DFT results

Ir₂Ga (No. 10) was studied in DFT (r2SCAN), where its K_0 equals 285 GPa.
CdZnSi2As4 (I-4) was studied in G0W0 with spin-orbit coupling, where its theoretical band gap equals 1.80 eV.
Within DFT (r2SCAN), LuMnP (No. 62) is found to have a formation energy from the elements of -1.04 eV/atom.
Within r²SCAN+rVV10, the (106) surface of Cd3ZnBe2S6 (I-42d) is found to have an IP of 6.43 eV.
Sc2WO6 (P21/c) was studied in DFT (r2SCAN), where its calculated density equals 6.06 g/cm^3, its energy relative to competing phases equals 43 meV/atom and its crystal binding energy relative to isolated atoms equals 6.84 eV/atom.
Mg8Nb7O24(HCO3) (Pm) was studied in r²SCANh, where its formation energy from the elements equals -2.74 eV/atom.
a (001)-oriented La₅Sb₂Te₂ surface (No. 139) (slab: large) was studied in DFT (r2SCAN), where its meta-GGA (r2SCAN) adsorption energy for *H equals 0.04 eV, its ΔE_CO* (r2SCAN) equals -0.66 eV and its r2SCAN adsorption energy of H relative to that of CO equals 0.70 eV.
TmPS (No. 62) was studied in r²SCAN+rVV10, where its G equals 64 GPa and its elastic modulus equals 157 GPa.
LiCuZnTe₂ (No. 156) was studied in hybrid DFT (HSE06), where its theoretical smallest valence-to-conduction band separation at the same k-point equals 1.52 eV, its theoretical electronic band gap E_g with SOC included equals 1.28 eV, its calculated density equals 5.58 g/cm^3 and its energy relative to competing phases equals 74 meV/atom.
Ru9Rh6PdAu8 (P-62m) was studied in DFT (r2SCAN), where its G equals 67 GPa and its elastic modulus equals 182 GPa.
Within r²SCAN+U, Pb₂ThO₄ (No. 129) is found to have a K_0 of 40 GPa.
LaNiZn (No. 12) was studied in DFT (r2SCAN), where its formation energy from the elements equals -0.38 eV/atom.